| formula | space group | system | method | remark | result |
|---|---|---|---|---|---|
| aqueous [Ce(H2PO4)2(H2O)6]⁺ | - | square antiprismatic, doublet, ligand bound by 2 phosphoryl O, protonated at phosphoryl O ×4; ligand, in any protonation state: phosphate | B3LYP-D4/C-PCM with no outer waters | - | distance from the most positive H to its bonded O atom 0.973 Å; zero-point vibrational energy 577.3 kJ/mol; co-ordination number of the cerium centre 8 |
| a-InGaZnO (In:Ga:Zn = 3:1:1) | - | O atom (bonded to 3 In and 1 Zn; 3.21 Å from the defect) at interstitial H (charge -1; as a hydroxyl; nearest metals Zn at 2.6 Å, In at 2.9 Å, In at 2.9 Å, Ga at 3.0 Å and In at 3.1 Å) | HSE06 on r2SCAN geometries | such values missed their lab check; a learned potential made the glass; it may ionize in a larger cell; metals trap two of the electrons, and in HSE06 such forms are almost never as stable as charge +1 | ¹⁷O quadrupolar coupling constant C_Q 1.70 MHz |
| wurtzite-phase ZnO(0001) layer between two tungsten (110) contacts held at the same potential | - | 8 cation planes thick, bcc W strained to fit the film, single domain, planes counted from the interface that the polarization points away from | r2SCAN+rVV10 | not checked against measurements; an interface reacted | mean QTAIM charge of the cations in cation plane 7 1.19 e; mean QTAIM charge of the cations in cation plane 8 0.62 e |
| Al2Pt | #225 | P interstitial (P_i), most stable site, P takes a site of Pt and pushes that atom out, P next to 8 Al, host Pt displaced off the lattice sites | DFT (r2SCAN) | - | nearest P–Al separation 2.52 Å; distance from P to the nearest ideal Pt lattice site (vacant) 0.24 Å |
| Cu at the Ir(111)/TiN(001) coincidence interface | - | one solute atom per 1.02 nm², matched at 16:11 surface cells, rotated by 4.3°, TiN strained by 3.6% and 0.3% | DFT (PBEsol) | the same calculation in r2SCAN missed its lab check; an idealized interface, with no sites tried inside the TiN | Rice-Wang change in cleavage work per impurity atom (negative when embrittling), impurity left on the TiN side of the cleaved interface 2.09 eV |
| clean (110) surface of InP | - | reaction H2O(g) → OH* + H* (dissociative adsorption; OH goes to the In atom and H to the P atom) at two bonded surface atoms (bare In and bare P), 1.47 nm² cell | r2SCAN+rVV10 | - | outward dipole moment change of the cell, from the pre-step surface to the adsorbed products 0.33 e Å |
| tetragonal rutile SnO2 | - | Tc at the Sn position (Tc_Sn), charge +1, spin 1, about C2h symmetry, nucleus: Tc with 6 O at 1.94 to 1.99 Å, part of the defect and with the most spin | r2SCAN on HSE06 geometries | - | Voronoi spin population of the atom 1.579 electrons |
| amorphous HfO2 with 6.7 OH groups/nm² | - | N atom (in C12H29N3Ta; bonded to C and Ta) of the adsorbed product of the step O-H* + Ta(NtBu)(NEt2)3 → O-Ta(NtBu)(NEt2)2* + HNEt2, coverage 0.84 per nm² | r2SCAN+rVV10 | one small patch, and a learned potential made the glass; the product may have lower forms | r(N-C) 1.44 Å; r(N-Ta) 1.77 Å; height above the topmost non-hydrogen atom of the adsorbate-free surface 0.8 Å |